compound & symmetry & case & method & average volume per atom [Å3/atom] \\
\hline
Hf$_{2}$Y$_{2}$N$_{3}$ & R$\bar{3}$m & no spin & r2SCAN meta-GGA & 15 \\